Calculated properties

With revM06, we obtain for Ga₂GeSe (space group I4̄2d, no. 122) a calculated energy gap of 2.53 eV.